Simulation summary

1. ZrTi2Te6 (P-31m): r2SCAN+rVV10 shear modulus μ 19.8 GPa, elastic modulus 48.8 GPa, Poisson ratio (ν) 0.23, mass density 6.16 g/cm³, K 27.9 GPa, universal elastic anisotropy index 1.1